r²SCAN+rVV10 run on shorted metal/ferroelectric/metal capacitor with a tetragonal PbTiO3 (001) film (space group P4mm) between a SrO-ended SrRuO3(001) bottom contact and an Ir(001) top contact, 17 cation planes thick, ending in TiO2, cubic perovskite SrRuO3 and fcc Ir strained to fit the film, abrupt single-domain model, polarized away from the top interface, at the interface that the polarization points toward (remark: not checked against measurements) finished: 2D density of Ti(film)···Sr(electrode) close contacts = 26.6 per nm², minimum d(Ti–Sr) across the interface (film Ti, electrode Sr) = 3.44 angstrom, mean separation of film Ti and electrode Sr atoms in contact across the interface = 3.44 angstrom, 2D density of Pb(film)···Sr(electrode) close contacts = 6.6 per nm², minimum d(Pb–Sr) across the interface (film Pb, electrode Sr) = 4.00 angstrom, mean separation of film Pb and electrode Sr atoms in contact across the interface = 4.00 angstrom
PBE0-D3(BJ)//ωB97X-D3(BJ) run on gaseous Hf(SiCl3)(NMe2)3, name: tris(dimethylamido)(trichlorosilyl)hafnium (remark: not checked against measurements) finished: vertical IE = 7.97 eV, adiabatic IE with rearrangement upon ionization = 7.27 eV, adiabatic electron affinity E_ea = 0.51 eV, anion vertical detachment energy = 1.26 eV
DD-PBE0 on HSE06 geometries run on wurtzite AlN [P63mc], Ca on Al's site next to Hf on Al's site, charge +1, spin 1/2, about C1 symmetry finished: total aluminum spin population = 0.00 electrons, total calcium spin population = 0.05 electrons, total hafnium spin population = 0.00 electrons, total nitrogen spin population = 0.96 electrons
RPBE//rev-vdW-DF2 run on reaction HfH(cyclo[CCHCHCHCH])(NH)Cl* → Hf(cyclo[CCHCHCHCH])(NH)Cl* + H* on Hf/N-terminated HfN(100) finished: energy barrier for the surface reaction from the adsorbed initial state = 0.38 eV
HSE06 ΔSCF on r²SCAN+rVV10 geometries run on bare zinc-blende ZnS(110), C atom (bonded to 3 H and C) of intact adsorbed acetic acid, θ = 0.82 nm⁻² (remark: not checked against measurements) finished: C 1s core-level shift (CLS) from the line of C with bonds to 3 H and to C in gas-phase AcOH = -0.40 eV
G0W0@ωB97X-D3(BJ)//ωB97X-D3(BJ) run on gaseous TaCl(OEt), name: chloro(ethoxo)tantalum (remark: not checked against measurements; a ground state's spin is unsure; spin-contaminated) finished: BE of occupied level 7 (levels counted from the highest, degeneracies grouped) = 12.6 eV, BE of occupied level 8 (levels counted from the highest, degeneracies grouped) = 14.0 eV, BE of occupied level 9 (levels counted from the highest, degeneracies grouped) = 14.3 eV, BE of occupied level 10 (levels counted from the highest, degeneracies grouped) = 15.3 eV, BE of occupied level 11 (levels counted from the highest, degeneracies grouped) = 16.9 eV, BE of occupied level 12 (levels counted from the highest, degeneracies grouped) = 16.9 eV
DFT (PBEsol) run on titanium (Ti) [P63/mmc, #194], substitutional W on the Ti site at a prismatic ⟨a⟩ edge dislocation, b = 1/3⟨11-20⟩, ξ ∥ [0001], gliding on (1-100), periodic images of the defect 9.2 Å apart along the line (remark: the same calculation in r2SCAN missed its lab check in other metals) finished: dislocation binding energy E_b (E_b > 0 means attraction) = 0.72 eV
G0W0@ωB97X-D3(BJ)//ωB97X-D3(BJ) run on gaseous PtMe, name: methylplatinum (remark: not checked against measurements) finished: BE of occupied level 1 (levels counted from the highest, degeneracies grouped) = 8.5 eV, BE of occupied level 2 (levels counted from the highest, degeneracies grouped) = 8.7 eV, BE of occupied level 3 (levels counted from the highest, degeneracies grouped) = 9.0 eV, BE of occupied level 4 (levels counted from the highest, degeneracies grouped) = 9.2 eV, BE of occupied level 5 (levels counted from the highest, degeneracies grouped) = 11.6 eV, BE of occupied level 6 (levels counted from the highest, degeneracies grouped) = 11.9 eV